Calculated properties

DFT-r2SCAN predicts that Ba3Te2O9 (P63/mmc, #194) (at 300 K) has a lattice thermal conductivity along the a axis within a single 100 nm grain of 1.7 W m-1 K-1, a lattice contribution to the thermal conductivity along b within one grain of size 100 nm of 1.7 W m-1 K-1 and a lattice thermal conductivity κL of an individual 100 nm crystallite along the c axis of 1.9 W m-1 K-1.